With r2SCAN, we obtain for Hf2CrIr in Fm-3m an intraband plasma frequency of 3.99 eV, a Fermi velocity v_F (rms) of 3.53 ×10⁵ m/s, a resistivity–mean free path product (ρλ) of 12.2 ×10⁻¹⁶ Ω m² and a current spin polarization of -55 %.